| Crystal | System | Functional | Remark | Result |
|---|---|---|---|---|
| amorphous In-Ga-Zn-O (In:Ga:Zn = 2:1:1) | O atom (neighbours In at 2.08 Å (which has 6 O), In at 2.16 Å (5 O), In at 2.26 Å (5 O), In at 2.26 Å (6 O)), no defects, quench #3, broadening = 1 eV, energy calibrated to expt. ZnO peak | r²SCAN with a full core hole | such values missed their lab check; a learned potential made the glass | rising-edge energy at 0.25 Mb in the O K-edge absorption spectrum 531.42 eV; O K-edge XAS centroid (528–548 eV) 538.21 eV; O K-edge XAS peak position (1st of 3 peaks) 532.9 eV; O K-edge XAS peak position (peak 2 of 3) 536.2 eV; O K-edge absorption peak energy (3rd of 3 peaks) 538.4 eV |
| amorphous In-Ga-Zn-O (In:Ga:Zn = 4:2:3) | O atom (neighbours Ga at 1.96 Å (which has 5 O), Ga at 2.10 Å (5 O), In at 2.22 Å (6 O)), no defects, quench #1, broadening = 1 eV, energy calibrated to expt. ZnO peak | LAK with a full core hole on r²SCAN geometries | such values missed their lab check; a learned potential made the glass | rising-edge energy at 0.25 Mb in the O K-edge absorption spectrum 531.82 eV; O K-edge XAS centroid (528–548 eV) 538.45 eV; O K-edge XAS peak position (1st of 2 peaks) 533.5 eV; O K-edge XAS peak position (peak 2 of 2) 539.3 eV |
| amorphous In-Ga-Zn-O (In:Ga:Zn = 3:1:2) | O atom (neighbours Zn at 1.92 Å (which has 4 O), Zn at 2.08 Å (4 O), In at 2.17 Å (6 O), In at 2.24 Å (5 O); 1.94 Å from the defect) at an O vacancy (charge +2; the missing O was bonded to 2 In and 1 Zn; nearest metals Zn at 2.0 Å, In at 2.3 Å, In at 2.6 Å, Ga at 3.2 Å and Zn at 3.3 Å), broadened by 1 eV, energy scale aligned to the experimental peak of ZnO | r²SCAN with half a core hole | such values missed their lab check; a learned potential made the glass | rising-edge energy at 0.25 Mb in the O K-edge absorption spectrum 531.70 eV; O K-edge XAS centroid (528–548 eV) 538.49 eV; O K-edge XAS peak position (1st of 3 peaks) 534.1 eV; O K-edge XAS peak position (peak 2 of 3) 537.5 eV; O K-edge absorption peak energy (3rd of 3 peaks) 543.9 eV |
| amorphous In-Ga-Zn-O (In:Ga:Zn = 5:1:6) | O atom (neighbours In at 2.08 Å (which has 5 O), Ga at 2.09 Å (5 O), In at 2.12 Å (5 O), Zn at 2.14 Å (5 O)), no defects, quench #4, broadening = 1 eV, energy calibrated to expt. ZnO peak | r²SCAN with a full core hole | such values missed their lab check; a learned potential made the glass | rising-edge energy at 0.25 Mb in the O K-edge absorption spectrum 532.04 eV; O K-edge XAS centroid (528–548 eV) 538.41 eV; O K-edge XAS peak position (1st of 4 peaks) 534.5 eV; O K-edge XAS peak position (peak 2 of 4) 538.2 eV; O K-edge absorption peak energy (3rd of 4 peaks) 539.8 eV; oxygen K-edge absorption peak energy (4th of 4 peaks) 544.5 eV |
| amorphous InGaZnO4 of low density (4.75 g/cm³) | O atom (neighbours Zn at 2.06 Å (which has 4 O), In at 2.07 Å (4 O), In at 2.09 Å (5 O)), defect-free, quenched sample 4, 1 eV broadening, energy scale calibrated to ZnO's measured peak | r²SCAN with a full core hole | such values missed their lab check; a learned potential made the glass | rising-edge energy at 0.25 Mb in the O K-edge absorption spectrum 530.48 eV; O K-edge XAS centroid (528–548 eV) 538.38 eV; O K-edge XAS peak position (1st of 4 peaks) 532.7 eV; O K-edge XAS peak position (peak 2 of 4) 539.2 eV; O K-edge absorption peak energy (3rd of 4 peaks) 541.7 eV; oxygen K-edge absorption peak energy (4th of 4 peaks) 544.2 eV |
| amorphous In-Ga-Zn oxide (In:Ga:Zn = 3:1:1) | O atom (neighbours Ga at 1.85 Å (which has 4 O), In at 2.09 Å (6 O), In at 2.10 Å (6 O)), defect-free, quenched sample 1, 1 eV broadening, energy scale calibrated to ZnO's measured peak | LAK with a full core hole on r²SCAN geometries | such values missed their lab check; a learned potential made the glass | rising-edge energy at 0.25 Mb in the O K-edge absorption spectrum 531.96 eV; O K-edge XAS centroid (528–548 eV) 538.53 eV; O K-edge XAS peak position (1st of 2 peaks) 534.1 eV; O K-edge XAS peak position (peak 2 of 2) 538.9 eV |
| amorphous In-Ga-Zn-O (In:Ga:Zn = 1:2:1) | O atom (neighbours Ga at 1.86 Å (which has 5 O), In at 2.08 Å (5 O), In at 2.08 Å (5 O)), no defects, quench #2, broadening = 1 eV, energy calibrated to expt. ZnO peak | LAK with a full core hole on r²SCAN geometries | such values missed their lab check; a learned potential made the glass | rising-edge energy at 0.25 Mb in the O K-edge absorption spectrum 531.01 eV; O K-edge XAS centroid (528–548 eV) 538.82 eV; O K-edge XAS peak position (1st of 5 peaks) 532.1 eV; O K-edge XAS peak position (peak 2 of 5) 535.5 eV; O K-edge absorption peak energy (3rd of 5 peaks) 537.7 eV; oxygen K-edge absorption peak energy (4th of 5 peaks) 541.9 eV |
| amorphous-phase Ga2O3 | O atom (neighbours Ga at 1.87 Å (which has 4 O), Ga at 1.88 Å (5 O), Ga at 1.89 Å (4 O); 2.4 Å from the defect) at an O vacancy (charge 0; the missing O was bonded to 4 Ga; nearest metals Ga at 1.5 Å, Ga at 1.8 Å, Ga at 2.3 Å, Ga at 2.3 Å and Ga at 3.4 Å), broadened by 1 eV, energy scale aligned to the experimental peak of ZnO | r²SCAN with half a core hole | such values missed their lab check; a learned potential made the glass | rising-edge energy at 0.25 Mb in the O K-edge absorption spectrum 532.99 eV; O K-edge XAS centroid (528–548 eV) 539.43 eV; O K-edge XAS peak position (1st of 3 peaks) 536.5 eV; O K-edge XAS peak position (peak 2 of 3) 539.2 eV; O K-edge absorption peak energy (3rd of 3 peaks) 544.4 eV |
| amorphous In-Ga-Zn-O (In:Ga:Zn = 1:3:2) | O atom (neighbours Ga at 1.89 Å (which has 4 O), Ga at 2.08 Å (5 O), Zn at 2.09 Å (4 O), Zn at 2.12 Å (5 O)), no defects, quench #3, broadening = 1 eV, energy calibrated to expt. ZnO peak | r²SCAN with a full core hole | such values missed their lab check; a learned potential made the glass | rising-edge energy at 0.25 Mb in the O K-edge absorption spectrum 532.39 eV; O K-edge XAS centroid (528–548 eV) 538.38 eV; O K-edge XAS peak position (1st of 3 peaks) 534.9 eV; O K-edge XAS peak position (peak 2 of 3) 536.4 eV; O K-edge absorption peak energy (3rd of 3 peaks) 541.9 eV |
| amorphous In-Ga-Zn-O (In:Ga:Zn = 2:1:2) | O atom (neighbours Zn at 1.92 Å (which has 4 O), Zn at 2.01 Å (5 O), In at 2.06 Å (4 O), Zn at 2.07 Å (5 O)), no defects, quench #1, broadening = 1 eV, energy calibrated to expt. ZnO peak | r²SCAN with a full core hole | such values missed their lab check; a learned potential made the glass | rising-edge energy at 0.25 Mb in the O K-edge absorption spectrum 531.87 eV; O K-edge XAS centroid (528–548 eV) 538.62 eV; O K-edge XAS peak position (1st of 4 peaks) 535.7 eV; O K-edge XAS peak position (peak 2 of 4) 537.2 eV; O K-edge absorption peak energy (3rd of 4 peaks) 544.0 eV; oxygen K-edge absorption peak energy (4th of 4 peaks) 546.8 eV |
| amorphous In-Ga-Zn-O (In:Ga:Zn = 1:1:4) | O atom (neighbours In at 2.05 Å (which has 4 O), In at 2.25 Å (6 O), In at 2.27 Å (6 O), Zn at 2.28 Å (4 O); 1.96 Å from the defect) at an O vacancy (charge +2; the missing O was bonded to 1 In and 3 Zn; nearest metals Zn at 1.9 Å, Zn at 2.1 Å, In at 2.2 Å, Zn at 2.5 Å and Zn at 3.6 Å), broadened by 1 eV, energy scale aligned to the experimental peak of ZnO | r²SCAN with half a core hole | such values missed their lab check; a learned potential made the glass | rising-edge energy at 0.25 Mb in the O K-edge absorption spectrum 530.83 eV; O K-edge XAS centroid (528–548 eV) 537.80 eV; O K-edge XAS peak position (1st of 3 peaks) 533.0 eV; O K-edge XAS peak position (peak 2 of 3) 534.4 eV; O K-edge absorption peak energy (3rd of 3 peaks) 537.4 eV |
| amorphous In-Ga-Zn-O (In:Ga:Zn = 5:1:3) | O atom (neighbours In at 2.07 Å (which has 5 O), In at 2.09 Å (6 O), In at 2.20 Å (6 O); 3.6 Å from the defect) at an O vacancy (charge 0; the missing O was bonded to 2 In, 1 Ga and 1 Zn; nearest metals In at 1.6 Å, In at 2.0 Å, Zn at 2.5 Å, Ga at 2.8 Å and Zn at 3.6 Å), broadened by 1 eV, energy scale aligned to the experimental peak of ZnO | r²SCAN with half a core hole | such values missed their lab check; a learned potential made the glass | rising-edge energy at 0.25 Mb in the O K-edge absorption spectrum 531.05 eV; O K-edge XAS centroid (528–548 eV) 538.06 eV; O K-edge XAS peak position (1st of 2 peaks) 533.7 eV; O K-edge XAS peak position (peak 2 of 2) 538.2 eV |
| amorphous In-Ga-O with In:Ga = 3:1 | O atom (neighbours In at 2.09 Å (which has 5 O), In at 2.15 Å (6 O), Ga at 2.16 Å (5 O), In at 2.38 Å (6 O)), no defects, quench #4, broadening = 1 eV, energy calibrated to expt. ZnO peak | r²SCAN with a full core hole | such values missed their lab check; a learned potential made the glass | rising-edge energy at 0.25 Mb in the O K-edge absorption spectrum 531.43 eV; O K-edge XAS centroid (528–548 eV) 538.20 eV; O K-edge XAS peak position (1st of 2 peaks) 533.1 eV; O K-edge XAS peak position (peak 2 of 2) 538.6 eV |
| amorphous In-Ga-Zn-O (In:Ga:Zn = 10:1:1) | O atom (neighbours In at 2.06 Å (which has 5 O), In at 2.10 Å (6 O), In at 2.11 Å (5 O)), no defects, quench #1, broadening = 1 eV, energy calibrated to expt. ZnO peak | r²SCAN with a full core hole | such values missed their lab check; a learned potential made the glass | rising-edge energy at 0.25 Mb in the O K-edge absorption spectrum 531.49 eV; O K-edge XAS centroid (528–548 eV) 538.24 eV; O K-edge XAS peak position (1st of 3 peaks) 533.0 eV; O K-edge XAS peak position (peak 2 of 3) 534.8 eV; O K-edge absorption peak energy (3rd of 3 peaks) 538.0 eV |
| amorphous In-Ga-Zn-O (In:Ga:Zn = 4:1:1) | O atom (neighbours In at 2.05 Å (which has 6 O), In at 2.11 Å (6 O), In at 2.15 Å (6 O)), no defects, quench #4, broadening = 1 eV, energy calibrated to expt. ZnO peak | r²SCAN with a full core hole | such values missed their lab check; a learned potential made the glass | rising-edge energy at 0.25 Mb in the O K-edge absorption spectrum 530.93 eV; O K-edge XAS centroid (528–548 eV) 538.22 eV; O K-edge XAS peak position (1st of 4 peaks) 532.9 eV; O K-edge XAS peak position (peak 2 of 4) 536.6 eV; O K-edge absorption peak energy (3rd of 4 peaks) 539.5 eV; oxygen K-edge absorption peak energy (4th of 4 peaks) 542.8 eV |
| amorphous In-Zn-O with In:Zn = 1:3 | O atom (neighbours Zn at 1.92 Å (which has 4 O), Zn at 2.04 Å (4 O), Zn at 2.06 Å (5 O), In at 2.20 Å (5 O)), no defects, quench #3, broadening = 1 eV, energy calibrated to expt. ZnO peak | r²SCAN with half a core hole | such values missed their lab check; a learned potential made the glass | rising-edge energy at 0.25 Mb in the O K-edge absorption spectrum 531.51 eV; O K-edge XAS centroid (528–548 eV) 538.82 eV; O K-edge XAS peak position (1st of 3 peaks) 535.0 eV; O K-edge XAS peak position (peak 2 of 3) 540.8 eV; O K-edge absorption peak energy (3rd of 3 peaks) 545.0 eV |